Simulation summary

tetragonal Co2FeW (P4/mmm) by DFT (PBEsol) → D(E) averaged from about 0.4 eV below to about 0.4 eV above EF 0.982 states/eV per atom
CaN6Zr5, film with its surfaces parallel to the (010) planes, thickness ≈ 15 Å, indexed as {110} in the underlying cubic cell, As substituted for the outermost N by MS-B86bl → E_vac − EF 4.32 eV
NbSe6Zr2, As replacing Se (As_Se) (next to 1 Nb and 2 Zr) in a sheet, 1 of 18 replaced by HSEsol (remark: doubtful) → D(E) averaged from about 0.4 eV below to about 0.4 eV above EF 0.274 states/eV per atom
monoclinic Sb6Y5Zr(0 1 0) (C2/m), slab thickness = 12.8 Å by HSE06 hybrid DFT → calculated energy band gap 0.00 eV
La5Ir2Zn5 (C2/m) by BLYP → calculated energy band gap 0.00 eV
tetragonal BeLi2SiTe4 (I-4), Co replacing Li (Co_Li) (site 1 of 2), 1 of 8 replaced by PET-OMat-S+D3(BJ) (machine-learned potential) → substitution energy 2.49 eV
rhombohedral FeNiPd3Zr (R3m) by DFT (PBEsol) → magnetic moment per atom 0.56 μB per atom
tetragonal Cu4Zn3 (I4/mmm), neutral Cu-on-Zn antisite (Cu_Zn) (next to 10 Cu and 4 Zn), supercell size: 35 atoms by WC → D(E) averaged from about 0.4 eV below to about 0.4 eV above EF 0.279 states/eV per atom
monoclinic Hf5S5Se3Te2 (Cm), neutral Se-on-Te antisite (Se_Te) (site 1 of 2), 30 atoms per supercell, pure elements as reference by HSE06+D3(BJ) (remark: doubtful: it includes the strain energy of another functional's geometry) → E_form -0.80 eV
monoclinic Ba4Bi2S(1 0 0) (C2/m), slab thickness = 12.3 Å by r2SCAN meta-GGA → E_surf 0.56 J/m²
chalcopyrite AgGaS2 (I-42d), Na substituting for Ga, 1 in 10 by HSE06 hybrid DFT → calculated width of the largest electronic gap close to EF 2.131 eV, calculated energy gap between occupied and unoccupied states 0.000 eV [experiment: undoped AgGaS2 (chalcopyrite, I-42d): band gap = 2.69 eV (300 K, direct)]
monoclinic Cu2HgSeSiTe3 (Cm), In replacing Hg (In_Hg), 1 of 4 replaced by DFT-LDA (remark: doubtful: it includes the strain energy of another functional's geometry) → substitution energy 0.15 eV